compound  symmetry  method  result
Ba₄XeF₁₄  I4, No. 79  HSE06  cell volume per atom 17.0 Å3/atom
Lu₂CoAl₂  Immm, No. 71  PBE  total magnetic moment per atom 0.00 μB per atom